{"formula": "amorphous InGaZnO4 of low density (5.53 g/cm³)", "case": "O atom (bonded to 1 In, 1 Ga and 1 Zn; 2.56 Å from the defect) at an O vacancy holding two H (charge +2; as one H on metal and a hydroxyl; the missing O was bonded to 1 In and 2 Ga; nearest metals Ga at 1.7 Å, In at 2.2 Å, Ga at 2.5 Å, Zn at 3.0 Å and Ga at 3.5 Å)", "xc": "r²SCAN", "remark": "such values missed their lab check; a learned potential made the glass", "¹⁷O NMR quadrupolar coupling parameter C_Q [MHz]": 4.25, "EFG asymmetry parameter η": 0.09}